Computed values

HfMoCN (Pm), +0.5% biaxial strain in the (001) plane by DFT (PBEsol) => electronic density of states near the Fermi level (within about 0.4 eV) 0.350 states/eV per atom, E_strained − E_unstrained 0.875 meV atom⁻¹, ⟨σ∥⟩ (tension positive) 2.455 GPa
FeZn₁₃ (C2/m), +2% biaxial strain in the (001) plane, other dimensions held by DFT (PBE) => electronic density of states near the Fermi level (within about 0.4 eV) 0.325 states/eV per atom, spin polarization around the Fermi energy -13.72 %, maximum local spin moment 0.969 μB, ⟨σ∥⟩ (tension positive) 3.510 GPa
Sr3NbTi2O9 (P4/mmm), -4.5% biaxial strain in the (001) plane by RPBE (remark: doubtful) => electronic density of states near the Fermi level (within about 0.4 eV) 0.175 states/eV per atom
TiTaNbCo₉ (P4mm), +2% biaxial strain in the (001) plane by PW91 => electronic density of states near the Fermi level (within about 0.4 eV) 1.254 states/eV per atom, E_strained − E_unstrained 9.534 meV atom⁻¹, ⟨σ∥⟩ (tension positive) 6.092 GPa
Ti2W2AlC3 (P3m1), +1% biaxial strain in the (0001) plane by SCAN => electronic density of states near the Fermi level (within about 0.4 eV) 0.279 states/eV per atom
W2Mo2BP (P21) by optB88-vdW => electronic density of states near the Fermi level (within about 0.4 eV) 0.552 states/eV per atom
Ti₃Ta₃Al₂C₄ (P3m1) by DFT-LDA => electronic density of states near the Fermi level (within about 0.4 eV) 0.320 states/eV per atom
Mo₂SeTe₃ (P2₁/m) by DFT-LDA => electronic density of states near the Fermi level (within about 0.4 eV) 0.365 states/eV per atom
Ta5V2C6Si (R3m), +1% biaxial strain in the (0001) plane by DFT (PBEsol) => electronic density of states near the Fermi level (within about 0.4 eV) 0.468 states/eV per atom, E_strained − E_unstrained 3.531 meV atom⁻¹, ⟨σ∥⟩ (tension positive) 5.115 GPa
Ta2WMoSi8 (Cmm2), -2% biaxial strain in the (100) plane by revPBE => electronic density of states near the Fermi level (within about 0.4 eV) 0.227 states/eV per atom
TiMo₂PtS₈ (P3m1) by DFT-LDA => electronic density of states near the Fermi level (within about 0.4 eV) 0.323 states/eV per atom
ZrTi7Si8 (Pmmm) by DFT (PBE) => electronic density of states near the Fermi level (within about 0.4 eV) 0.565 states/eV per atom
La₂YTi₃O₉ (P3̄m1), at 4 GPa by DFT (PBE) => electronic density of states near the Fermi level (within about 0.4 eV) 0.410 states/eV per atom
Nb4RuAlC2 (P-3m1), +2.25% shear strain between [0001] and [11-20] by r2SCAN meta-GGA => electronic density of states near the Fermi level (within about 0.4 eV) 0.471 states/eV per atom, E_strained − E_unstrained 1.823 meV atom⁻¹, σ_shear 1.799 GPa
Sn₃Pb₃C₄Ge₂ (P3m1) by DFT-LDA => electronic density of states near the Fermi level (within about 0.4 eV) 0.223 states/eV per atom
Lu₄PdCd (F4̄3m) by WC => electronic density of states near the Fermi level (within about 0.4 eV) 0.877 states/eV per atom